{"formula": "monoclinic Li2Ga2Se3S", "sg": "C2", "xc": "HSE06 hybrid DFT", "remark": "doubtful: it includes the strain energy of another functional's geometry", "mixing energy relative to LiGaS2 and LiGaSe2 in the I-42d structure [meV per atom]": 3.223}